Relaxed structures from a DFT study of an O dangling bond (backed by one Ge) near the interface of GeO2 on Ge(110)

They can include metastable forms and reference structures, such as a clean host or a free molecule. Learned potentials proposed many of the starting structures, and made any amorphous part.

A reaction's end (Ge127H4O71), relaxed in r2SCAN:
202
Lattice="11.3532 0 0 0 12.0419 0 -0.2367 0.3268 27.2834" pbc="T T T"
Ge 2.774 2.11 0.694
Ge 8.465 6.123 0.721
Ge 2.619 6.171 0.755
Ge 2.654 10.077 0.793
Ge 8.392 10.118 0.786
Ge 1.337 0.135 0.854
Ge 7.079 0.124 0.91
Ge 8.647 1.955 0.939
Ge 7.244 3.984 0.868
Ge 1.323 4.078 0.886
Ge 1.183 8.137 1.023
Ge 7.053 8.108 1.022
Ge 4.248 2.11 2.708
Ge 4.231 6.095 2.711
Ge 5.582 0.06 2.827
Ge 5.71 4.091 2.812
Ge 9.867 6.096 2.805
Ge 4.161 10.091 2.801
Ge 9.811 10.132 2.824
Ge -0.014 0.037 2.909
Ge 9.991 2.079 2.942
Ge -0.018 4.118 2.932
Ge 5.626 8.106 2.978
Ge 11.221 8.13 3.028
Ge 7.012 0.074 4.837
Ge 2.811 2.085 4.756
Ge 2.834 6.089 4.789
Ge 8.458 6.088 4.842
Ge 8.457 2.075 4.856
Ge 1.41 4.098 4.895
Ge 7.039 4.087 4.869
Ge 1.387 8.085 4.925
Ge 2.808 10.086 4.852
Ge 8.442 10.126 4.857
Ge 1.412 12.092 4.884
Ge 7.046 8.098 4.961
Ge 4.193 2.075 6.809
Ge 4.224 6.093 6.839
Ge 9.887 10.099 6.849
Ge 5.617 12.115 6.846
Ge 9.89 2.071 6.852
Ge -0.04 4.083 6.878
Ge 5.625 4.075 6.867
Ge 9.886 6.082 6.861
Ge -0.047 8.086 6.902
Ge 4.219 10.091 6.86
Ge -0.042 12.109 6.87
Ge 5.64 8.092 6.96
Ge 2.767 2.066 8.827
Ge 2.795 6.095 8.848
Ge 7.055 12.102 8.832
Ge 8.486 2.063 8.859
Ge 1.373 4.096 8.884
Ge 7.06 4.066 8.861
Ge 8.477 6.074 8.891
Ge 1.361 8.086 8.896
Ge 2.79 10.092 8.857
Ge 8.468 10.091 8.864
Ge 1.357 12.089 8.883
Ge 7.06 8.074 8.966
Ge 4.211 2.051 10.817
Ge 9.946 2.085 10.837
Ge 5.614 4.065 10.837
Ge 5.601 12.066 10.8
Ge -0.042 4.107 10.894
Ge 4.207 6.066 10.873
Ge 9.846 6.09 10.945
Ge -0.047 8.079 10.907
Ge 4.165 10.066 10.883
Ge 9.885 10.073 10.864
Ge -0.027 12.073 10.922
Ge 5.607 8.091 10.968
Ge 7.197 12.142 12.658
Ge 2.735 1.983 12.778
Ge 8.503 2.14 12.796
Ge 1.462 8.157 12.84
Ge 1.351 4.02 12.911
Ge 6.952 4.08 12.88
Ge 2.737 6.066 12.853
Ge 8.495 10.067 12.891
Ge 1.492 11.908 12.858
Ge 8.372 6.099 12.973
Ge 6.973 8.135 13.062
Ge 3.088 10.012 13.082
Ge 6.012 0.514 14.718
H 5.468 11.008 14.723
Ge 9.88 1.915 14.803
Ge 4.096 2.033 14.797
Ge -0.014 8.045 14.786
Ge -0.037 11.983 14.773
Ge 11.182 3.989 14.867
Ge 5.448 4.077 14.867
Ge 4.075 6.112 14.92
Ge 9.91 6.07 14.9
Ge 9.907 10.014 14.874
Ge 5.625 7.943 15.27
Ge 4.551 10.071 15.748
O 3.081 10.984 15.873
O 6.733 3.978 16.1
H 9.01 10.01 16.115
O 6.97 0.572 16.188
O 3.014 1.787 16.197
O 0.872 8.134 16.345
O 0.802 4.122 16.361
O 3.017 6.135 16.356
O 0.719 11.989 16.402
O 9.099 6.337 16.478
Ge 8.504 1.277 16.713
Ge 2.384 0.264 16.787
O 6.21 7.795 16.983
O 5.443 10.485 17.245
Ge 2.063 7.28 17.262
O 11.17 1.957 17.8
Ge 6.945 3.735 17.817
O 9.227 12.101 17.796
O 8.154 2.501 17.93
Ge 0.247 3.627 17.941
O 3.026 8.554 17.998
Ge 9.159 5.853 18.153
Ge 6.084 9.136 18.157
O 2.762 0.244 18.477
O 10.304 4.61 18.543
O 7.572 5.194 18.536
O 5.486 3.181 18.605
O 1.346 6.39 18.578
O 7.687 9.322 18.825
Ge 10.435 0.756 18.852
O 1.589 3.636 19.042
O 9.498 7.197 19.231
O 3.877 5.299 19.446
O 0.161 11.54 19.405
Ge 2.134 5.19 19.596
O 5.109 9.073 19.614
Ge 3.39 8.876 19.7
Ge 1.84 11.723 19.854
Ge 4.83 3.952 20.029
Ge 8.273 8.172 20.012
O 9.93 1.687 20.224
O 6.949 7.12 20.441
O 2.458 10.183 20.368
O 3.128 7.603 20.851
O 3.683 3.075 20.989
O 6.191 4.373 21.027
O 1.965 0.823 21.157
O 1.532 5.408 21.215
O 7.554 0.701 21.33
O 8.78 9.015 21.462
O 4.702 0.512 21.637
Ge 6.7 5.911 21.649
Ge 9.015 1.589 21.682
Ge 3.36 1.601 21.855
Ge 1.976 6.917 21.961
O 8.653 3.216 22.117
O 0.552 7.904 22.161
O 6.278 10.396 22.221
Ge 6.25 12.148 22.326
O 5.341 6.521 22.578
O 8.093 5.746 22.703
Ge 7.717 9.55 22.769
O 10.031 0.988 22.963
O 0.003 10.528 22.991
O 2.885 1.901 23.507
Ge 8.625 4.267 23.491
O 2.687 6.493 23.5
Ge 0.238 8.907 23.551
O 8.543 10.763 23.688
O 7.226 8.271 23.828
Ge 10.113 11.498 23.757
O 6.398 0.781 23.937
Ge 5.74 7.378 24.034
O 10.209 4.519 24.18
O 4.568 3.911 24.348
O 10.134 8.374 24.401
O 4.439 8.438 24.56
O 7.449 3.769 24.691
O 1.567 8.747 24.707
Ge 3.07 3.099 24.77
O 1.764 4.274 24.824
Ge 2.04 7.059 25.01
H 3.991 12.283 24.976
O 0.215 2.148 25.177
Ge 0.08 3.905 25.265
Ge 5.942 4.478 25.256
O 6.105 6.214 25.273
Ge 5.458 12.206 25.302
O 10.517 11.631 25.439
O 0.442 6.382 25.463
O 5.994 10.54 25.589
Ge 10.436 7.452 25.866
Ge 4.759 9.375 26.016
O 3.244 2.303 26.324
Ge 10.868 1.048 26.364
O 9.064 6.536 26.403
O 3.085 6.752 26.371
O 3.374 10.286 26.562
O 5.923 1.005 26.756
O 9.333 1.834 26.755
H 9.031 10.408 26.825
O 5.716 4.077 26.931
O 11.107 4.246 26.964
O 10.924 8.539 27.145
O 5.397 8.302 27.212

A reaction's end (Ge127H4O71), relaxed in r2SCAN:
202
Lattice="11.3532 0 0 0 12.0419 0 -0.2367 0.3268 27.2834" pbc="T T T"
Ge 2.776 2.105 0.694
Ge 8.459 6.118 0.722
Ge 2.618 6.167 0.754
Ge 2.651 10.073 0.791
Ge 8.392 10.115 0.78
Ge 1.337 0.132 0.854
Ge 7.077 0.119 0.908
Ge 8.646 1.95 0.936
Ge 7.241 3.977 0.873
Ge 1.325 4.073 0.887
Ge 1.182 8.133 1.023
Ge 7.051 8.106 1.018
Ge 4.248 2.11 2.709
Ge 4.231 6.096 2.707
Ge 5.582 0.061 2.827
Ge 5.709 4.09 2.815
Ge 9.865 6.096 2.803
Ge 4.161 10.092 2.795
Ge 9.81 10.133 2.817
Ge -0.015 0.039 2.906
Ge 9.99 2.079 2.939
Ge -0.02 4.118 2.929
Ge 5.626 8.107 2.974
Ge 11.219 8.13 3.027
Ge 7.012 0.077 4.837
Ge 2.81 2.089 4.757
Ge 2.832 6.092 4.783
Ge 8.458 6.09 4.841
Ge 2.805 10.091 4.843
Ge 8.441 10.129 4.849
Ge 8.457 2.078 4.853
Ge 1.409 4.102 4.89
Ge 7.041 4.089 4.87
Ge 1.385 8.089 4.923
Ge 1.41 12.097 4.879
Ge 7.046 8.102 4.957
Ge 4.195 2.082 6.811
Ge 9.889 2.078 6.85
Ge 4.227 6.096 6.829
Ge 4.216 10.098 6.848
Ge 9.886 10.108 6.839
Ge 5.616 12.121 6.846
Ge -0.04 4.089 6.873
Ge 5.629 4.081 6.867
Ge 9.885 6.088 6.86
Ge -0.05 8.092 6.901
Ge -0.041 12.117 6.864
Ge 5.634 8.101 6.95
Ge 2.774 2.074 8.835
Ge 2.802 6.096 8.836
Ge 2.791 10.097 8.843
Ge 8.464 10.102 8.85
Ge 7.048 12.118 8.839
Ge 8.481 2.074 8.857
Ge 1.372 4.101 8.878
Ge 7.06 4.08 8.866
Ge 8.467 6.098 8.885
Ge 1.373 8.085 8.885
Ge 1.363 12.099 8.873
Ge 7.051 8.091 8.955
Ge 4.21 2.072 10.843
Ge 9.924 2.092 10.844
Ge 5.611 4.086 10.846
Ge 9.92 10.066 10.817
Ge 5.592 12.065 10.813
Ge -0.086 4.136 10.857
Ge 4.209 6.092 10.863
Ge 9.835 6.125 10.938
Ge -0.012 8.088 10.905
Ge 4.158 10.069 10.87
Ge -0.029 12.087 10.902
Ge 5.621 8.108 10.969
Ge 7.241 12.074 12.63
Ge 2.616 2.062 12.731
Ge 8.484 2.115 12.813
Ge 2.745 6.116 12.842
Ge 8.544 10.015 12.829
Ge 1.489 11.924 12.836
Ge 1.288 4.116 12.871
Ge 6.964 4.08 12.881
Ge 1.488 8.219 12.857
Ge 8.384 6.103 12.983
Ge 6.973 8.127 13.078
Ge 3.14 10.077 13.092
H 4.979 1.121 14.374
Ge 9.899 1.931 14.79
Ge 3.892 2.325 14.782
Ge 0.003 8.073 14.805
Ge 9.911 10.032 14.845
Ge -0.025 11.997 14.751
Ge 6.167 12.074 14.771
Ge 11.175 4.017 14.861
Ge 5.491 4.205 14.886
Ge 9.915 6.104 14.928
Ge 4.088 6.235 14.904
Ge 5.59 8.115 15.269
Ge 4.816 10.356 15.747
O 3.143 10.86 15.973
O 6.919 0.835 16.14
O 6.746 4.082 16.128
H 8.972 10.052 16.058
O 3.155 1.715 16.251
O 0.864 4.041 16.317
O 2.997 6.186 16.315
O 0.848 8.161 16.383
O 0.773 12.002 16.356
O 9.118 6.398 16.508
Ge 8.519 1.337 16.699
Ge 2.439 12.236 16.78
O 6.174 7.825 16.974
Ge 2.067 7.313 17.271
O 5.569 10.551 17.368
O 11.17 1.942 17.796
Ge 6.966 3.776 17.834
O 9.203 12.125 17.773
O 8.197 2.562 17.915
Ge 0.284 3.603 17.91
O 3.028 8.56 18.035
Ge 9.198 5.867 18.17
Ge 6.101 9.119 18.203
O 2.746 0.244 18.483
O 10.349 4.611 18.484
O 5.511 3.195 18.607
O 7.613 5.216 18.572
O 1.357 6.376 18.559
Ge 10.421 0.748 18.845
O 7.717 9.267 18.855
O 1.619 3.624 19.018
O 9.546 7.168 19.295
O 0.145 11.528 19.395
O 3.887 5.294 19.455
Ge 2.142 5.184 19.584
Ge 3.394 8.872 19.729
O 5.118 9.04 19.656
Ge 1.825 11.712 19.853
Ge 4.837 3.943 20.035
Ge 8.305 8.142 20.055
O 9.911 1.674 20.219
O 2.454 10.182 20.385
O 6.967 7.107 20.477
O 3.119 7.596 20.872
O 3.689 3.051 20.979
O 6.195 4.356 21.041
O 1.95 0.819 21.153
O 1.527 5.39 21.2
O 7.541 0.691 21.333
O 8.797 8.997 21.504
O 4.687 0.483 21.644
Ge 9.006 1.573 21.684
Ge 6.702 5.891 21.671
Ge 3.352 1.584 21.851
Ge 1.96 6.894 21.962
O 8.653 3.2 22.129
O 0.531 7.873 22.163
O 6.281 10.38 22.231
Ge 6.241 12.131 22.329
O 5.338 6.498 22.594
O 8.09 5.727 22.73
Ge 7.716 9.537 22.794
O 10.028 0.968 22.958
O -0.008 10.509 22.989
O 2.879 1.894 23.502
Ge 8.624 4.245 23.507
O 2.672 6.468 23.5
Ge 0.225 8.888 23.546
O 8.537 10.754 23.713
Ge 10.11 11.483 23.761
O 6.388 0.773 23.936
O 7.219 8.259 23.851
Ge 5.734 7.36 24.047
O 10.209 4.506 24.188
O 4.571 3.894 24.351
O 10.125 8.361 24.407
O 4.431 8.421 24.562
O 7.449 3.749 24.71
O 1.559 8.732 24.698
Ge 3.069 3.087 24.768
O 1.765 4.263 24.831
Ge 2.035 7.047 25.009
H 3.982 12.28 24.98
O 0.214 2.137 25.174
Ge 0.082 3.892 25.269
Ge 5.94 4.462 25.266
O 6.1 6.197 25.287
Ge 5.449 12.199 25.302
O 10.525 11.621 25.44
O 0.439 6.371 25.471
O 5.983 10.532 25.586
Ge 10.433 7.441 25.871
Ge 4.75 9.367 26.013
O 3.243 2.292 26.324
Ge 10.869 1.039 26.364
O 9.063 6.524 26.409
O 3.083 6.746 26.371
O 3.364 10.277 26.556
O 5.917 0.996 26.756
O 9.333 1.826 26.753
H 9.032 10.407 26.82
O 5.71 4.064 26.941
O 11.108 4.231 26.968
O 10.921 8.532 27.147
O 5.391 8.298 27.212

A reaction's end (Ge127H4O71), relaxed in r2SCAN:
202
Lattice="11.3532 0 0 0 12.0419 0 -0.2367 0.3268 27.2834" pbc="T T T"
Ge 2.773 2.11 0.688
Ge 8.463 6.127 0.723
Ge 1.335 0.137 0.846
Ge 2.617 6.172 0.759
Ge 2.654 10.079 0.793
Ge 8.395 10.122 0.782
Ge 7.081 0.126 0.903
Ge 8.648 1.959 0.94
Ge 7.244 3.985 0.867
Ge 1.321 4.078 0.881
Ge 1.184 8.139 1.027
Ge 7.055 8.113 1.022
Ge 4.249 2.121 2.701
Ge 4.233 6.106 2.71
Ge 5.584 0.071 2.821
Ge 5.712 4.101 2.81
Ge 9.869 6.106 2.806
Ge 4.164 10.102 2.801
Ge 9.813 10.143 2.821
Ge -0.011 0.047 2.904
Ge 9.993 2.088 2.942
Ge -0.016 4.128 2.93
Ge 5.628 8.117 2.978
Ge 11.222 8.141 3.031
Ge 7.016 0.089 4.83
Ge 2.817 2.102 4.75
Ge 2.837 6.105 4.787
Ge 8.462 6.103 4.844
Ge 1.417 0.068 4.878
Ge 8.461 2.09 4.856
Ge 1.414 4.114 4.893
Ge 7.044 4.102 4.867
Ge 1.391 8.101 4.927
Ge 2.811 10.102 4.853
Ge 8.444 10.14 4.852
Ge 7.048 8.114 4.96
Ge 5.625 0.096 6.841
Ge 4.203 2.098 6.801
Ge 4.228 6.112 6.836
Ge 9.892 10.12 6.841
Ge -0.037 0.088 6.861
Ge 9.897 2.095 6.85
Ge -0.035 4.106 6.877
Ge 5.634 4.1 6.866
Ge 9.89 6.104 6.863
Ge -0.044 8.107 6.904
Ge 4.228 10.111 6.859
Ge 5.646 8.111 6.962
Ge 2.775 2.098 8.814
Ge 2.801 6.113 8.846
Ge 2.785 10.114 8.848
Ge 7.073 12.132 8.819
Ge 8.492 2.098 8.855
Ge 1.372 4.118 8.887
Ge 7.068 4.099 8.863
Ge 8.493 6.105 8.902
Ge 1.369 8.102 8.899
Ge 8.482 10.114 8.858
Ge 1.365 12.124 8.873
Ge 7.069 8.1 8.966
Ge 4.214 2.091 10.8
Ge 5.626 4.098 10.84
Ge 4.243 10.103 10.816
Ge 5.633 12.124 10.789
Ge 9.915 2.126 10.855
Ge -0.035 4.132 10.906
Ge 4.213 6.097 10.867
Ge -0.022 8.112 10.921
Ge 9.899 10.098 10.859
Ge -0.054 12.123 10.884
Ge 9.862 6.119 10.963
Ge 5.642 8.1 10.987
Ge 7.157 12.13 12.693
Ge 2.788 2.069 12.795
Ge 8.463 2.132 12.816
Ge 1.421 12.079 12.845
Ge 1.369 4.078 12.921
Ge 6.944 4.097 12.897
Ge 2.806 6.097 12.888
Ge 1.463 8.141 12.891
Ge 2.921 10.143 12.851
Ge 8.489 10.076 12.857
Ge 8.376 6.109 12.981
Ge 6.982 8.144 13.093
Ge 5.868 0.258 14.703
Ge 9.864 1.947 14.809
Ge 4.192 2.027 14.791
Ge -0.028 8.072 14.829
Ge 9.894 10.037 14.844
Ge -0.055 12.009 14.796
Ge 11.197 4.009 14.879
Ge 5.449 4.132 14.895
Ge 9.906 6.084 14.917
Ge 4.372 10.367 14.861
Ge 4.144 6.23 14.964
Ge 5.517 8.244 15.208
O 7.028 0.367 16.093
O 3.074 1.626 16.127
O 6.762 3.96 16.093
H 9.001 10.026 16.085
O 3.114 10.684 16.066
O 2.99 6.2 16.324
O 0.846 4.074 16.356
O 0.806 8.137 16.406
O 0.763 11.944 16.377
O 9.085 6.368 16.488
Ge 8.47 1.237 16.678
Ge 2.458 12.148 16.747
O 6.127 8.13 16.892
H 6.341 11.422 17.212
Ge 2.034 7.294 17.29
O 5.617 10.871 17.581
O 11.138 1.925 17.761
Ge 6.919 3.706 17.814
O 9.222 12.066 17.752
O 8.023 2.378 17.942
Ge 0.249 3.583 17.924
Ge 9.148 5.828 18.147
O 2.964 8.54 18.071
Ge 6.101 9.328 18.203
O 10.259 4.539 18.466
O 7.564 5.159 18.527
O 2.74 12.256 18.456
O 5.431 3.2 18.578
O 1.302 6.333 18.552
Ge 10.421 0.723 18.823
O 7.726 9.296 18.859
O 1.548 3.601 19.073
O 9.49 7.131 19.27
O 0.143 11.519 19.401
O 3.837 5.293 19.452
Ge 2.095 5.167 19.599
O 5.094 9.091 19.612
Ge 3.38 8.877 19.737
Ge 1.828 11.706 19.837
Ge 4.799 3.948 20.023
Ge 8.267 8.127 20.032
O 9.895 1.664 20.184
O 6.921 7.098 20.446
O 2.444 10.184 20.407
O 3.153 7.609 20.901
O 3.669 3.063 20.994
O 6.172 4.353 21.013
O 1.948 0.823 21.132
O 1.513 5.408 21.221
O 7.535 0.69 21.318
O 8.779 8.957 21.492
O 4.684 0.489 21.639
Ge 9.004 1.571 21.657
Ge 6.681 5.885 21.65
Ge 3.342 1.582 21.846
Ge 1.978 6.907 21.971
O 8.66 3.2 22.104
O 0.55 7.891 22.169
O 6.279 10.376 22.216
Ge 6.238 12.129 22.318
O 5.332 6.488 22.597
O 8.08 5.724 22.698
Ge 7.713 9.527 22.777
O 10.026 0.968 22.934
O 0.003 10.52 22.993
O 2.872 1.886 23.501
Ge 8.621 4.247 23.482
O 2.68 6.472 23.513
Ge 0.236 8.9 23.552
O 8.539 10.747 23.687
Ge 10.105 11.489 23.747
O 7.214 8.259 23.848
O 6.395 0.764 23.927
Ge 5.733 7.357 24.045
O 10.2 4.515 24.181
O 4.566 3.891 24.346
O 10.133 8.369 24.407
O 4.433 8.42 24.567
O 7.445 3.749 24.683
O 1.564 8.741 24.712
Ge 3.063 3.085 24.76
O 1.76 4.263 24.825
Ge 2.038 7.054 25.017
H 3.989 12.28 24.977
O 0.202 2.142 25.165
Ge 0.074 3.898 25.26
Ge 5.941 4.458 25.254
O 6.099 6.194 25.285
Ge 5.457 12.198 25.296
O 10.503 11.631 25.431
O 0.442 6.377 25.475
O 5.99 10.532 25.588
Ge 10.437 7.45 25.872
Ge 4.756 9.367 26.015
O 3.238 2.294 26.319
Ge 10.861 1.044 26.356
O 9.065 6.535 26.41
O 3.084 6.752 26.379
O 3.373 10.281 26.564
O 5.929 1.001 26.745
O 9.331 1.834 26.756
H 9.036 10.41 26.823
O 5.72 4.058 26.931
O 11.105 4.236 26.962
O 5.397 8.3 27.216
O 10.923 8.539 27.152

A reaction's end (Ge127H4O71), relaxed in r2SCAN:
202
Lattice="11.3532 0 0 0 12.0419 0 -0.2367 0.3268 27.2834" pbc="T T T"
Ge 2.771 2.117 0.698
Ge 8.459 6.128 0.711
Ge 2.617 6.175 0.749
Ge 2.645 10.085 0.794
Ge 8.389 10.124 0.781
Ge 1.331 0.145 0.851
Ge 7.078 0.13 0.91
Ge 8.647 1.96 0.936
Ge 7.241 3.986 0.876
Ge 1.32 4.084 0.887
Ge 1.178 8.141 1.011
Ge 7.049 8.114 1.022
Ge 4.247 2.119 2.706
Ge 4.227 6.104 2.706
Ge 5.578 0.067 2.825
Ge 5.707 4.101 2.817
Ge 9.859 6.105 2.8
Ge 4.157 10.098 2.802
Ge 9.806 10.139 2.819
Ge -0.02 0.045 2.904
Ge 9.988 2.087 2.939
Ge -0.025 4.128 2.93
Ge 5.623 8.114 2.98
Ge 11.216 8.137 3.019
Ge 2.805 2.096 4.749
Ge 7.008 0.081 4.835
Ge 2.827 6.1 4.781
Ge 8.455 6.098 4.843
Ge 1.408 0.06 4.876
Ge 8.452 2.084 4.851
Ge 1.404 4.109 4.891
Ge 7.037 4.098 4.872
Ge 1.38 8.095 4.92
Ge 2.803 10.095 4.855
Ge 8.438 10.133 4.853
Ge 7.041 8.107 4.965
Ge 5.61 0.083 6.842
Ge 4.192 2.087 6.797
Ge 9.886 2.082 6.845
Ge 4.215 6.103 6.83
Ge 9.883 10.11 6.844
Ge -0.046 4.095 6.875
Ge 5.62 4.09 6.866
Ge 9.881 6.096 6.864
Ge -0.05 8.098 6.902
Ge 4.211 10.101 6.868
Ge -0.044 12.119 6.859
Ge 5.631 8.103 6.962
Ge 2.769 2.077 8.812
Ge 8.471 2.08 8.844
Ge 2.789 6.102 8.838
Ge 7.046 12.117 8.828
Ge 1.367 4.099 8.88
Ge 7.055 4.087 8.861
Ge 8.47 6.098 8.897
Ge 1.36 8.096 8.899
Ge 2.789 10.099 8.873
Ge 8.457 10.105 8.855
Ge 1.358 12.1 8.868
Ge 7.048 8.092 8.971
Ge 4.21 2.069 10.8
Ge 9.911 2.093 10.825
Ge 5.62 4.076 10.845
Ge 9.883 10.085 10.845
Ge 5.595 12.073 10.797
Ge -0.066 4.115 10.878
Ge 4.208 6.078 10.857
Ge 9.857 6.108 10.944
Ge -0.036 8.106 10.918
Ge 4.152 10.087 10.917
Ge -0.051 12.099 10.882
Ge 5.598 8.104 10.984
Ge 2.701 2.058 12.731
Ge 7.157 12.088 12.682
Ge 8.478 2.094 12.794
Ge 2.714 6.129 12.806
Ge 1.47 11.978 12.802
Ge 1.324 4.081 12.892
Ge 6.964 4.06 12.892
Ge 1.47 8.235 12.867
Ge 8.513 10.056 12.882
Ge 8.415 6.061 12.99
Ge 7.035 8.097 13.044
Ge 3.081 10.135 13.126
Ge 5.917 0.447 14.699
Ge 4.09 2.033 14.71
Ge -0.023 11.991 14.729
Ge 9.898 1.911 14.769
Ge -0.001 8.06 14.821
Ge 11.189 3.989 14.873
Ge 5.432 4.067 14.855
Ge 4.042 6.07 14.858
Ge 9.917 10.03 14.867
Ge 9.931 6.075 14.957
H 4.742 9.092 15.204
Ge 5.754 7.759 15.264
Ge 4.848 10.66 15.776
O 6.846 0.995 16.12
O 3.013 1.732 16.106
H 9.01 10.079 16.101
O 6.617 4.264 16.165
O 2.96 6.077 16.269
O 0.774 11.898 16.33
O 0.815 4.052 16.365
O 0.896 8.148 16.374
O 3.259 10.85 16.458
O 9.153 6.342 16.556
Ge 8.482 1.352 16.655
Ge 2.381 0.277 16.832
O 6.178 7.727 16.992
O 5.965 10.474 17.131
Ge 2.085 7.232 17.238
O 11.152 1.899 17.777
O 8.251 2.666 17.799
Ge 6.943 3.801 17.814
O 9.112 12.148 17.776
Ge 0.253 3.562 17.944
O 3.163 8.384 17.98
Ge 6.192 9.09 18.149
Ge 9.206 5.813 18.224
O 2.559 0.532 18.54
O 1.355 6.338 18.544
O 5.551 3.133 18.638
O 10.352 4.569 18.587
O 7.598 5.211 18.611
Ge 10.348 0.75 18.841
O 7.788 9.184 18.836
O 1.588 3.583 19.056
O 3.884 5.238 19.433
O 9.558 7.095 19.372
O 0.057 11.537 19.439
O 5.133 9.216 19.539
Ge 2.137 5.148 19.575
Ge 3.428 8.88 19.641
Ge 1.749 11.751 19.85
Ge 4.828 3.892 20.037
Ge 8.318 8.091 20.091
O 9.842 1.719 20.189
O 2.408 10.178 20.179
O 6.919 7.126 20.5
O 3.213 7.666 20.87
O 3.673 2.985 20.959
O 6.152 4.346 21.072
O 1.584 5.43 21.198
O 1.923 0.728 21.25
O 7.527 0.674 21.331
O 8.805 8.969 21.525
O 4.672 0.437 21.667
Ge 8.982 1.575 21.679
Ge 6.668 5.885 21.679
Ge 3.337 1.539 21.869
Ge 2.035 6.942 21.933
O 0.601 7.92 22.127
O 8.612 3.188 22.153
O 6.291 10.355 22.244
Ge 6.238 12.107 22.336
O 5.327 6.501 22.625
O 8.074 5.726 22.719
Ge 7.731 9.522 22.814
O 10.04 0.96 22.917
O 0.009 10.517 22.986
O 2.887 1.889 23.518
Ge 8.611 4.254 23.514
O 2.698 6.491 23.489
Ge 0.248 8.893 23.529
O 8.552 10.753 23.714
Ge 10.122 11.491 23.748
O 6.398 0.764 23.936
O 7.23 8.255 23.883
Ge 5.737 7.369 24.07
O 10.202 4.521 24.179
O 4.57 3.904 24.356
O 10.142 8.346 24.371
O 4.436 8.439 24.573
O 7.448 3.77 24.733
O 1.562 8.732 24.703
Ge 3.068 3.095 24.771
O 1.767 4.275 24.819
Ge 2.041 7.045 24.998
H 3.99 12.288 24.985
O 0.205 2.159 25.165
Ge 0.081 3.916 25.261
Ge 5.932 4.472 25.281
O 6.09 6.207 25.315
Ge 5.457 12.208 25.308
O 10.53 11.641 25.428
O 0.443 6.367 25.456
O 5.989 10.543 25.605
Ge 10.438 7.444 25.851
Ge 4.749 9.382 26.025
O 3.237 2.303 26.328
Ge 10.868 1.058 26.355
O 9.064 6.536 26.397
O 3.082 6.741 26.364
O 3.362 10.295 26.562
O 5.928 1.015 26.754
O 9.328 1.833 26.751
H 9.032 10.414 26.823
O 5.7 4.067 26.954
O 11.107 4.244 26.964
O 10.925 8.539 27.125
O 5.378 8.313 27.231
